Calculated properties

formula & space group & case & theory & energy relative to the unstrained cell [meV/atom] & uniaxial stress, positive in tension [GPa] \\
\hline
ordered MgBr₀.₅I₁.₅ & Pm, #6 & uniaxial [010] strain of +3%, laterally clamped & DFT (LDA) & 4.329 & 1.440 \\
BiSbO₃ & Pna2₁, #33 & uniaxial [100] strain of +3%, laterally clamped & DFT-r2SCAN & 4.060 & 2.465 \\